DFT results

compound  theory  remark  E(step foot) − E(terrace) [eV]
single niobium adatom at an A-type step, with its square microfacet, on Pd(111)  r²SCAN+rVV10  the adatom is metastable, as it's lower once it enters or rearranges the surface; the slab's magnetism may be an artefact  -1.528